Computed values

When orthorhombic InGa2As2Sb [Imm2] (+2% biaxial strain in (001), no Poisson relaxation) is calculated with PET-OMat-S (machine-learned potential), the lowest zone-center optical phonon frequency (negative if imaginary) is 52.13 cm-1.

When monoclinic Na2CoGaO4 [C2/m] (+2.4% strain along [010], no Poisson relaxation) is calculated with PBEsol, the lowest zone-center optical phonon frequency (negative if imaginary) is 168.6 cm-1.

We ran PBE on hexagonal ScInO3 [P6_3/mmc] and found that its lowest zone-center optical phonon frequency (negative if imaginary) is 68.04 cm-1.

We ran MACE-MPA-0 (machine-learned potential) on rhombohedral ZrHf4N5 [R-3m] and found that its lowest zone-center optical phonon frequency (negative if imaginary) is 69.70 cm-1.